DFT results

thortveitite-type Mg2As2O7 (110) surface, slab thickness = 15.5 Å by HSE06@PBE (remark: doubtful: the cells may differ in a second way, such as a distortion that only some of them made, so their differences needn't come from the stated change) => theoretical E_g^dir 5.040 eV
rock-salt SnSe (001) surface (Fm-3m, #225), slab thickness = 9.0 Å by HSE06 => theoretical E_g^dir 0.640 eV; vs measured: bulk SnSe (Pnma): smallest direct gap 1.3 eV (bulk)
Al4P2S3, (11-20)-oriented film, thickness ≈ 8 Å, indices referred to the ordered cell, Se substituted for the outermost S by PBE => average distance from each atom to its closest neighbor 2.354 Å, thickness d from the bottommost to the topmost atom 9.120 Å, separation between a replacement atom and the closest atom in the rest of the thin film 2.461 Å
ScInN2 (scandium indium nitride) (C2/m, #12), (010) face, slab thickness = 6.4 Å by LDA => surface formation energy 2.29 J m-2
HgCdSTe (P3m1, #156) by Stillinger-Weber (force field) => minimum optical phonon frequency ω_min at the Γ point (imaginary modes negative) 55.76 cm-1
Zn3Cd2S4Te (R3m, #160) by PET-OMat-S (machine-learned potential) => minimum optical phonon frequency ω_min at the Γ point (imaginary modes negative) 27.03 cm-1
alpha-MoSi2 (110) surface, slab thickness = 4.6 Å by PBE => theoretical VBM–CBM gap 0.00 eV
AlInN2 (aluminum indium nitride) (R-3m, #166), (11-20) face, slab thickness = 7.6 Å by rVV10 (remark: doubtful: it includes the strain energy of another functional's geometry) => surface formation energy 1.88 J m-2
NaSb (sodium antimonide) (P21/c, #14), (001) face, slab thickness = 16.4 Å by PW91 => valence band maximum below the vacuum level 3.47 eV
Ga2SbBi (R3m, #160), Te substitutional on Bi (Te_{Bi}), 25% Te-doped by optB86b-vdW => density of states N(E) averaged over approximately E_F ± 0.4 eV 0.182 states/eV per atom
CdCl2 (cadmium chloride) (R-3m, #166), two-dimensional (2D) nanosheet, 3L by r²SCAN+D3(BJ) => average distance from each atom to its closest neighbor 2.643 Å, thickness d from the bottommost to the topmost atom 14.59 Å, mean spacing of neighbouring layers 5.849 Å
KTlAg6Se4 (potassium thallium silver selenide) (Cm, #8) by MACE-MPA-0 (machine-learned potential) => cell volume per atom 25.1 Å3/atom